- ordered In1.75Ga0.1875Al0.0625O3 (P-1, triclinic): G0W0 with spin-orbit coupling computed bandgap 3.03 eV